First-principles data

Within DD-PBE0 on HSE06 geometries, substitutional Hg on the Ga site (Hg_Ga) in zinc-blende GaP (F-43m, cubic) (charge 0, spin 1/2, about Cs symmetry, nucleus: P with 4 Ga at 2.35 to 2.37 Å, 3.76 Å from the atom with the most spin) (remark: probably depends on the cell's size; sensitive to the k-mesh) is found to have a local spin population from Voronoi analysis of 0.027 electrons. A P–As defect pair (P_Ge–As_Ge) in diamond-cubic Ge (Fd-3m, cubic) (total magnetization (μB): 1 for q = +1, 0 for q = 0, metastable minimum for q = 0) was studied in DD-r2SCAN (remark: the pair isn't bound at some charges), where its donor level (1+/0) above E_v equals 0.39 eV and its donor ionization energy (1+/0) equals 0.32 eV. BAs (space group F-43m) doped with 5.7×10²⁰ cm⁻³ Ge occupying 1.56% of the As sublattice (periodically repeated neutral dopants, lattice constants fixed at the undoped r2SCAN values, no SOC) was studied in HSE06 on r2SCAN geometries (remark: not checked against measurements), where its change in VBM energy due to doping, with the host atom cores as reference equals 0.114 eV, its spectral weight P_Km(k) of the valence band edge state equals 96 %, its Ge contribution to the valence band maximum equals 2.9 %, its change in CBM energy due to doping, with the host atom cores as reference equals 0.038 eV, its spectral weight retained by the conduction band edge equals 99 % and its Ge share of the CB edge equals 0.5 %. the protonolysis reaction Ta(CH3O)3Cl2(g) + CH3OH(g) → Ta(CH3O)4Cl(g) + HCl(g) was studied in r2SCAN-D4//ωB97X-D3(BJ) (remark: the same calculation in ωB97M-V missed its lab check on transition metals' reaction enthalpies), where its reaction enthalpy ΔH_r (298 K) equals 4.5 kJ/mol. Within PBEsol ΔSCF on r2SCAN geometries, a Li–Cd defect pair (Li_i–Cd_Ga) in wurtzite GaN (P6_3mc, hexagonal) (charge 0, atom: Cd with 4 N at 2.13 to 2.25 Å and 1 Li at 2.40 Å, part of the defect) (remark: such values missed their lab check, which had only other elements) is found to have a Cd 3d XPS chemical shift vs. Cd on the Ga site (q = -1) of 0.69 eV. A Zn atom (bonded to 4 O; 3.48 Å from the defect) at interstitial H (charge -1; as H on metal; nearest metals In at 1.8 Å, In at 1.9 Å, Zn at 2.6 Å, In at 3.2 Å and Zn at 3.5 Å) in a-In-Zn-O (cation ratio In:Zn = 2:1) was studied in r2SCAN (remark: such values missed their lab check; a learned potential made the glass; usually not the lowest form at this charge), where its ⁶⁷Zn quadrupole coupling C_Q (eQV_zz/h) equals -13.0 MHz and its asymmetry parameter η of the electric field gradient tensor equals 0.22. Within harmonic transition-state theory on r2SCAN+rVV10//rev-vdW-DF2, loss of the acetylacetonate ligand from Al(acac)(CH3)2* giving Al(CH3)2* + acac* on Ru(10-11) (acac: acetylacetonate) (remark: the same calculation in rev-vdW-DF2 missed its lab check on barriers; the path may rise further; only an estimate, as no saddle converged) is found to have a log10 of the forward rate constant in s⁻¹ at 200 °C of -4.7, a log10 of the forward rate constant in s⁻¹ at 300 °C of -1.4, a log10 of the forward rate constant in s⁻¹ at 400 °C of 1.0, a log10 of the site-normalized backward rate constant in s⁻¹ at unit coverages, 300 °C of 2.4 and a reactive sticking coefficient at 300 °C (log10) of 0.0. The Mo interstitial (Mo_i) in luzonite Ga0.75Al0.25As (P-43m, cubic) (ordered alloy) was studied in HSE06 (remark: a lower state may be missing; this method missed its lab check on levels), where its ZPL position for hole capture by a center of charge 0 equals 0.88 eV, its Franck-Condon shift d_FC for capture of a hole by a center of charge 0 equals 0.15 eV, its mean phonon energy ħω for hole capture at q = 0 equals 28 meV, its lower-bound Huang-Rhys factor for capture of a hole by the defect with charge 0 equals 5.3, its classical barrier for nonradiative hole capture in charge state 0 equals 0.91 eV and its peak emission energy E_em for hole capture at charge 0 (if radiative) equals 0.74 eV.